{"compound": "Sn5SbTe4", "space_group": "No. 166", "method": "r²SCAN+rVV10", "net magnetization [Bohr magnetons per atom]": 0.00}
{"compound": "SrAl4", "space_group": "I4/mmm", "method": "r²SCAN", "net magnetization [Bohr magnetons per atom]": 0.00}
{"compound": "pyrochlore Hg2Nb2O7", "method": "r²SCAN", "net magnetization [Bohr magnetons per atom]": 0.00}
{"compound": "La5InTe4", "space_group": "No. 87", "method": "r²SCAN+rVV10", "net magnetization [Bohr magnetons per atom]": 0.00}
{"compound": "SrZr(BO3)2", "space_group": "No. 148", "method": "HSE06", "net magnetization [Bohr magnetons per atom]": 0.00}
{"compound": "ZnHfN2", "space_group": "Pna21", "method": "r²SCAN", "net magnetization [Bohr magnetons per atom]": 0.00}
{"compound": "CuMg2GaSe4", "space_group": "No. 121", "method": "r²SCAN", "net magnetization [Bohr magnetons per atom]": 0.00}
{"compound": "Sn2As2Te5", "space_group": "P-3m1", "method": "r²SCAN+rVV10", "net magnetization [Bohr magnetons per atom]": 0.00}
{"compound": "Dy3GaO6", "space_group": "No. 36", "method": "r²SCAN+rVV10", "remark": "4f moments left out", "net magnetization [Bohr magnetons per atom]": 0.00}
{"compound": "normal spinel MgIn2S4", "method": "r²SCAN", "net magnetization [Bohr magnetons per atom]": 0.00}
{"compound": "Fe7Ni", "space_group": "No. 229", "method": "r²SCAN", "net magnetization [Bohr magnetons per atom]": 2.45}
{"compound": "Th4GeAs3", "space_group": "No. 221", "method": "r²SCAN+rVV10", "net magnetization [Bohr magnetons per atom]": 0.00}